Computed values

According to r²SCAN+U, Li2MnSiO4 [Pmn21] has an electron density of states mass of 0.50 m_e, an effective density of conduction states at 300 K of 8.9e+18 per cm³, a distance to the next conduction band of its spin of 1.27 eV, a hole mass of 21 m_e, a hole density of states mass of 20 m_e and an effective density of valence states at 300 K of 2.2e+21 per cm³.